DFT results

We ran r2SCAN meta-GGA on the Pt-Au compound Pt₅Au [C2/m] and found that its Pt-5d N(E_F) per eV per Pt atom is 1.57 and its Au-5d N(E_F) per eV per Au atom is 0.34.

We ran r2SCAN meta-GGA on the Ti-Cu-Be compound TiCu₆Be₆ [Immm] and found that its Ti-3d N(E_F) per eV per Ti atom is 2.15 and its Cu-3d N(E_F) per eV per Cu atom is 0.19.

We ran r2SCAN meta-GGA on the Sr-Pd-Cu compound Sr₃PdCu [P2₁/m] and found that its Sr-4d N(E_F) per eV per Sr atom is 0.62, its Pd-4d N(E_F) per eV per Pd atom is 0.092 and its Cu-3d N(E_F) per eV per Cu atom is 0.053.

When TiP (titanium phosphide) [P6₃/mmc] is calculated with r2SCAN meta-GGA, the Ti-3d N(E_F) per eV per Ti atom is 0.70 and the P-3p N(E_F) per eV per P atom is 0.035.

When Sc2Ti2GeSi [P4mm] is calculated with r2SCAN meta-GGA, the Sc-3d N(E_F) per eV per Sc atom is 0.59, the Ti-3d N(E_F) per eV per Ti atom is 0.56, the Ge-4s N(E_F) per eV per Ge atom is 0.003, the Ge-4p N(E_F) per eV per Ge atom is 0.070 and the Si-3p N(E_F) per eV per Si atom is 0.069.

When CuCo3Sn2S8 [Imm2] is calculated with r2SCAN meta-GGA, the Cu-3d N(E_F) per eV per Cu atom is 0.076, the Co-3d N(E_F) per eV per Co atom is 0.33, the Sn-5s N(E_F) per eV per Sn atom is 0.010, the Sn-5p N(E_F) per eV per Sn atom is 0.013 and the S-3p N(E_F) per eV per S atom is 0.056.

When the Y-Ni-Pd compound Y₁₂Ni₆Pd [Im3̄] is calculated with r2SCAN meta-GGA, the Y-4d N(E_F) per eV per Y atom is 1.03, the Ni-3d N(E_F) per eV per Ni atom is 0.47 and the Pd-4d N(E_F) per eV per Pd atom is 0.083.

When the Ba-Rh-In compound Ba₂RhIn₂ [C2/m] is calculated with r2SCAN meta-GGA, the Ba-5d N(E_F) per eV per Ba atom is 0.48, the Rh-4d N(E_F) per eV per Rh atom is 0.50, the In-5s N(E_F) per eV per In atom is 0.047 and the In-5p N(E_F) per eV per In atom is 0.68.

We ran r2SCAN meta-GGA on the Ca-Ag-Au-Al compound Ca₂AgAu₃Al₄ [P4̄m2] and found that its Ca-3d N(E_F) per eV per Ca atom is 0.47, its Ag-4d N(E_F) per eV per Ag atom is 0.066, its Au-5d N(E_F) per eV per Au atom is 0.093 and its Al-3p N(E_F) per eV per Al atom is 0.55.

When the Mg-Rh-Pd compound Mg₆RhPd [I4/mmm] is calculated with r2SCAN meta-GGA, the Rh-4d N(E_F) per eV per Rh atom is 0.41 and the Pd-4d N(E_F) per eV per Pd atom is 0.15.

We ran r2SCAN meta-GGA on the Ti-Ta-W compound TiTa₄W₅ [P4/mmm] and found that its Ti-3d N(E_F) per eV per Ti atom is 1.15, its Ta-5d N(E_F) per eV per Ta atom is 0.55 and its W-5d N(E_F) per eV per W atom is 0.94.

We ran r2SCAN meta-GGA on Ti₅SbP₂ [I4/mcm] and found that its Ti-3d N(E_F) per eV per Ti atom is 0.65, its Sb-5s N(E_F) per eV per Sb atom is 0.006, its Sb-5p N(E_F) per eV per Sb atom is 0.036 and its P-3p N(E_F) per eV per P atom is 0.059.

We ran r2SCAN+U+rVV10 on RbV₂Br₆ (rubidium vanadium bromide) [C2/m] and found that its V-3d N(E_F) per eV per V atom is 1.49 and its Br-4p N(E_F) per eV per Br atom is 0.11.

When Yb₂Ni₁₂As₇ (ytterbium nickel arsenide) [P6̄] is calculated with r2SCAN meta-GGA, the Yb-5d N(E_F) per eV per Yb atom is 0.53, the Yb-4f N(E_F) per eV per Yb atom is 0.78, the Ni-3d N(E_F) per eV per Ni atom is 0.82, the As-4s N(E_F) per eV per As atom is 0.030 and the As-4p N(E_F) per eV per As atom is 0.44.

We ran r2SCAN meta-GGA on the Pd-Ag-Au compound Pd₅Ag₂Au₂ [P1̄] and found that its Pd-4d N(E_F) per eV per Pd atom is 0.98, its Ag-4d N(E_F) per eV per Ag atom is 0.080 and its Au-5d N(E_F) per eV per Au atom is 0.19.

When ordered La₃PTe₀.₅Se₁.₅ [C2/m] is calculated with r2SCAN+rVV10, the La-5d N(E_F) per eV per La atom is 0.57, the La-4f N(E_F) per eV per La atom is 0.11, the P-3p N(E_F) per eV per P atom is 0.057, the Te-5s N(E_F) per eV per Te atom is 0.002, the Te-5p N(E_F) per eV per Te atom is 0.048 and the Se-4p N(E_F) per eV per Se atom is 0.054.

We ran r2SCAN meta-GGA on the Pd-Au-Sn compound PdAu₂Sn₂ [C2/c] and found that its Pd-4d N(E_F) per eV per Pd atom is 0.19, its Au-5d N(E_F) per eV per Au atom is 0.082, its Sn-5s N(E_F) per eV per Sn atom is 0.078 and its Sn-5p N(E_F) per eV per Sn atom is 0.38.

We ran r2SCAN meta-GGA on the Zr-Ni-In compound ZrNi₁₅In₄ [P4/mmm] and found that its Zr-4d N(E_F) per eV per Zr atom is 0.21, its Ni-3d N(E_F) per eV per Ni atom is 0.78, its In-5s N(E_F) per eV per In atom is 0.094 and its In-5p N(E_F) per eV per In atom is 0.14.

When Y₃Te₂Se [I4/mmm] is calculated with r2SCAN+rVV10, the Y-4d N(E_F) per eV per Y atom is 0.86, the Te-5s N(E_F) per eV per Te atom is 0.009, the Te-5p N(E_F) per eV per Te atom is 0.083 and the Se-4p N(E_F) per eV per Se atom is 0.047.

When BiCr₂WO₈ (bismuth chromium tungsten oxide) [Cmmm] is calculated with r2SCAN+U, the Bi-6s N(E_F) per eV per Bi atom is 0.21, the Bi-6p N(E_F) per eV per Bi atom is 0.013, the Cr-3d N(E_F) per eV per Cr atom is 0.070, the W-5d N(E_F) per eV per W atom is 0.13 and the O-2p N(E_F) per eV per O atom is 0.069.

When ordered CaNi₂Ge₁.₅Si₀.₅ [P4̄m2] is calculated with r2SCAN meta-GGA, the Ca-3d N(E_F) per eV per Ca atom is 0.34, the Ni-3d N(E_F) per eV per Ni atom is 0.55, the Ge-4s N(E_F) per eV per Ge atom is 0.034, the Ge-4p N(E_F) per eV per Ge atom is 0.42 and the Si-3p N(E_F) per eV per Si atom is 0.30.

We ran r2SCAN meta-GGA on the Ta-V-Ir compound Ta₃V₃Ir₂ [Pmm2] and found that its Ta-5d N(E_F) per eV per Ta atom is 0.31, its V-3d N(E_F) per eV per V atom is 0.67 and its Ir-5d N(E_F) per eV per Ir atom is 0.22.

When SrZn₄Si₃ (strontium zinc silicide) [P4/mmm] is calculated with r2SCAN meta-GGA, the Sr-4d N(E_F) per eV per Sr atom is 0.15, the Zn-3d N(E_F) per eV per Zn atom is 0.014 and the Si-3p N(E_F) per eV per Si atom is 0.37.

When HfZrMnRh [P4mm] is calculated with r2SCAN meta-GGA, the Hf-5d N(E_F) per eV per Hf atom is 0.16, the Zr-4d N(E_F) per eV per Zr atom is 0.18, the Mn-3d N(E_F) per eV per Mn atom is 0.16 and the Rh-4d N(E_F) per eV per Rh atom is 0.19.

When Y₁₁Mn₁₂C₁₈ (yttrium manganese carbide) [I4̄3m] is calculated with r2SCAN meta-GGA, the Y-4d N(E_F) per eV per Y atom is 0.17, the Mn-3d N(E_F) per eV per Mn atom is 0.43 and the C-2p N(E_F) per eV per C atom is 0.077.

When the Y-Sc-Rh-Pt compound YScRhPt [P4mm] is calculated with r2SCAN meta-GGA, the Y-4d N(E_F) per eV per Y atom is 0.38, the Sc-3d N(E_F) per eV per Sc atom is 0.42, the Rh-4d N(E_F) per eV per Rh atom is 0.47 and the Pt-5d N(E_F) per eV per Pt atom is 0.20.

We ran r2SCAN meta-GGA on the Sc-Ir-Pd compound Sc₂IrPd [P4/mmm] and found that its Sc-3d N(E_F) per eV per Sc atom is 0.38, its Ir-5d N(E_F) per eV per Ir atom is 0.18 and its Pd-4d N(E_F) per eV per Pd atom is 0.19.

When Ta₃Te₂Se₄ [P3m1] is calculated with r2SCAN+rVV10, the Ta-5d N(E_F) per eV per Ta atom is 0.87, the Te-5s N(E_F) per eV per Te atom is 0.005, the Te-5p N(E_F) per eV per Te atom is 0.26 and the Se-4p N(E_F) per eV per Se atom is 0.11.

We ran r2SCAN meta-GGA on AgIn4Bi [C2/m] and found that its Ag-4d N(E_F) per eV per Ag atom is 0.046, its In-5s N(E_F) per eV per In atom is 0.12, its In-5p N(E_F) per eV per In atom is 0.26, its Bi-6s N(E_F) per eV per Bi atom is 0.041 and its Bi-6p N(E_F) per eV per Bi atom is 0.51.

We ran r2SCAN meta-GGA on Zr₅Ga₂Sb (zirconium gallium antimonide) [I4/mcm] and found that its Zr-4d N(E_F) per eV per Zr atom is 1.31, its Ga-4s N(E_F) per eV per Ga atom is 0.019, its Ga-4p N(E_F) per eV per Ga atom is 0.25, its Sb-5s N(E_F) per eV per Sb atom is 0.011 and its Sb-5p N(E_F) per eV per Sb atom is 0.066.

When the Sc-Ru-In compound ScRu₂In [P4/mmm] is calculated with r2SCAN meta-GGA, the Sc-3d N(E_F) per eV per Sc atom is 0.21, the Ru-4d N(E_F) per eV per Ru atom is 1.34, the In-5s N(E_F) per eV per In atom is 0.018 and the In-5p N(E_F) per eV per In atom is 0.18.

When BaAu₄As₃ (barium gold arsenide) [P4/mmm] is calculated with r2SCAN meta-GGA, the Ba-5d N(E_F) per eV per Ba atom is 0.24, the Au-5d N(E_F) per eV per Au atom is 0.11, the As-4s N(E_F) per eV per As atom is 0.018 and the As-4p N(E_F) per eV per As atom is 0.36.